Simulation summary

Si3Ge (P-4m2) with Ga on 1.04% of the Si sites (3.8×10²⁰ cm⁻³), ordered alloy, periodic array of neutral dopants, site beside 2 Si and 2 Ge, at the undoped r2SCAN lattice, site symmetry mm2, no spin-orbit coupling
functional: LAK on r²SCAN geometries
remark: the same calculation in HSE06 missed its lab check; another form is close in energy, and other methods may prefer it
c-axis optical effective mass of the pure host with the Fermi level rigidly shifted to give the same hole density: 0.338 mₑ
optical effective mass perpendicular to the c axis of the undoped host in the rigid-band approximation at the same hole concentration: 0.341 mₑ

free-standing HfO$_{2}$ slab (parent phase: tetragonal P42/nmc, orientation: (101), cation layers: 3), 4 oxygen per 45 Å² of each face exchanged for 2 fluorine apiece, indices for lattice parameters 3.6, 3.6 and 5.2 Å
functional: HSE06 on r²SCAN+rVV10 geometries
remark: this method missed its lab check; it may have no barrier to the lower form; only metastable; the k-mesh can miss a band edge
depth of the bulk valence band maximum below the average of the two surface vacuum levels: 11.48 eV

H-Ge(111) surface with each top Ge atom singly terminated, etch step (*Ge)SiHF2 + HCl(g) → *GeH + SiHClF2(g) (HCl breaking the last Si-Ge back bond), 1.25 nm² surface cell
functional: HSE06-D3(BJ)//r²SCAN+rVV10
remark: not checked against measurements
pre-reaction adsorption energy (negative = favorable): -0.23 eV
reaction energy ΔE$_{r}$ (free reactants → free products): -0.56 eV
reaction energy before product desorption (relative to isolated reactants): -0.81 eV
desorption energy of the gas-phase product: 0.25 eV

H + Te system (two neutral atoms in free space), lowest-lying state found, central collision (b = 0), energy in the centre-of-mass frame
functional: scalar-relativistic Hartree-Fock
remark: not checked against measurements
r$_{min}$(E = 1 eV): 1.243 angstrom
r$_{min}$(E = 3 eV): 1.160 angstrom
r$_{min}$(E = 10 eV): 0.997 angstrom
r$_{min}$(E = 30 eV): 0.791 angstrom
r$_{min}$(E = 100 eV): 0.542 angstrom
r$_{min}$(E = 300 eV): 0.3601 angstrom

unsupported (001) slab of rutile SnO$_{2}$ (space group P42/mnm) containing 7 cation layers, clean surface
functional: HSE06 on r²SCAN+rVV10 geometries
remark: not checked against measurements
specific surface energy (mean of both faces): 2.06 J/m2
ΔE vs. bulk rutile (P42/mnm): 829.2 meV per cation
magnitude of the vacuum potential step across the slab: 0.01 eV

gas-phase reaction GeH3(NHtBu) → GeH3 + NHtBu
functional: ωB97M-V//PBE0-D3(BJ)
remark: not checked against measurements
reaction enthalpy for bond cleavage at 298 K: 320.8 kJ mol⁻¹
Gibbs energy change on reaction at 298 K and 1 bar: 269 kJ mol⁻¹
Gibbs energy change on reaction at 500 K and 1 bar: 234 kJ mol⁻¹
Gibbs energy change on reaction at 700 K and 1 bar: 198 kJ mol⁻¹

gallium monophosphide [F-43m], carbon on a phosphorus site at an antiphase domain boundary lying on (110), after in-plane rigid-body translation from the ideal structure, charge state -1, relative to the same site in the bulk
functional: r²SCAN (VASP)
remark: not checked against measurements; the reference site may not be converged
segregation energy at a site with 1 phosphorus and 3 gallium neighbours, 1.0 Å from the fault centre: -0.051 eV
site energy ΔE for 4-fold Ga coordination, 2.9 Å from the central plane of the planar defect: -0.079 eV
site energy ΔE for 4-fold Ga coordination, 4.8 Å from the central plane of the planar defect: 0.008 eV
site energy ΔE for 4-fold Ga coordination, 6.8 Å from the central plane of the planar defect: -0.070 eV

HfCp2Cl2 adsorbed on amorphous SiO2 with 4.1 OH per nm², adsorbed without dissociation, 0.69/nm²
functional: RPBE-D3//r²SCAN+rVV10
remark: the same calculation in r2SCAN+rVV10 missed its lab check; one small patch, and a learned potential made the glass; the surface is metastable, as it has a lower form
electronic adsorption energy ΔE$_{ads}$, exothermic negative: -1.20 eV